Computed values

Task: estimate the PBEsol result for the band of the Si-O stretch of OH bonded to Si (mixed with the bend of OH bonded to Si; motion of the slab's own bonds; the lower in wavenumber of 2 such; 2 modes per cell) at the reacting site before the step O-SiMe3* + SiH(NMe2)3 → O-SiH(NMe2)2* + SiMe3(NMe2) (earlier: SiMe3(NMe2) binds at O-H and loses NMe2 as HNMe2) on SiO2(101) (α-cristobalite, 4.9 single silanols/nm²) (1.6 nm² supercell) (remark: not checked against measurements; rough, from few k-points).
Answer: IR intensity per cell summed over both in-plane directions 300 km/mol

Q: What does PBEsol give for the band of the scissor of NH2 bonded to Hf (mixed with the scissor of NH2 bonded to Hf and Si; 3 modes per cell) at the reacting site before the step N-H* + N-Hf(NH2)3* → (N)2Hf(NH2)2* + NH3 (earlier: HfCl4 binds at N-H and loses Cl as HCl, then NH3 replaces the grafted group's Cl with NH2, releasing HCl (three times)) on (0001) surface of β-Si3N4 bearing 6.0 NH2 and 6.0 NH per square nanometer (1.5 nm² supercell) (remark: not checked against measurements; rough, from few k-points)?
A: The IR intensity per cell summed over both in-plane directions is 82 km/mol.

Q: What does r2SCAN+rVV10 give for the band of the bend of SiH bonded to Ge and two Si (2 modes per cell) beside the reacting site before the step Si2H6(g) → Si2H5* + H* (at two bonded surface atoms (bare Si and bare Ge)) on otherwise H-saturated Si(110) surface (1.3 nm² supercell) (remark: not checked against measurements)?
A: The IIR per cell (E ⊥ surface) is 1.3 km/mol.

Task: estimate the PBEsol result for the band of the In-O stretch of O bonded to Al, Ga and In (mixed with the bend of OH bonded to Al and In; one mode per cell) at the reacting site before the step O-H* + O-AlMe2* → (O)2AlMe* + CH4 (earlier: AlMe3 monomer binds at O-H and loses Me as CH4) on amorphous InGaZnO4 with 6.9 OH per nm² (1.2 nm² cell) (remark: not checked against measurements; one small patch, and a learned potential made the glass; less sure, as it couples to atoms that were held).
Answer: IIR per cell (E ⊥ surface) 0.0 km/mol

Q: What does r2SCAN+rVV10 give for the band of the torsion of OH bonded to Hf (mixed with the Hf-O stretch of OH bonded to Hf; motion of the slab's own bonds; 3 modes per cell) at the reacting site before the step O-H* + HfI4 → O-HfI3* + HI on (-111) facet of monoclinic HfO2 hydroxylated to 2.3 terminal and 2.3 bridging OH sites per nm² (1.3 nm² supercell) (remark: not checked against measurements; less sure, as it couples to atoms that were held)?
A: The IIR per cell (E ⊥ surface) is 43 km/mol.

Q: What does r2SCAN+rVV10 give for the band of the twist of CH2 bonded to C and three Ru (mixed with the rock of CH3 bonded to C; one mode per cell) at the reacting site before the step Et* → CH2=CH2* + H* (earlier: Et is adsorbed alone) on Ru(0001) with no preadsorbed species (1.0 nm² supercell) (remark: not checked against measurements)?
A: The IIR per cell (E ⊥ surface) is 0.0 km/mol.

Q: What does rev-vdW-DF2 give for the band of the skeletal bend at Ge bonded to three Ge and N (mixed with the motion of the slab's own bonds; skeletal bend at N bonded to two C and Ge; one mode per cell) at the reacting site after the step Hf(NMe2)4 → Hf(NMe2)3* + NMe2* on clean germanium (100) surface with p(2×2) dimer buckling (1.3 nm² supercell) (remark: not checked against measurements; the product may have lower forms)?
A: The IIR per cell (E ⊥ surface) is 0.0 km/mol.

Task: estimate the PBEsol result for the band of the O-H stretch of hydrogen-bonded OH bonded to two Al (one mode per cell) at the reacting site after the step O-H* + Ru(EtCp)2 → O-Ru(EtCp)* + EtCpH on surface-hydroxylated α-Al2O3(0001) with bridge-bonded OH at an areal density of 15.3 nm⁻² (1.4 nm² supercell) (remark: not checked against measurements; the product may have lower forms; rough, from few k-points).
Answer: IR intensity per cell summed over both in-plane directions 750 km/mol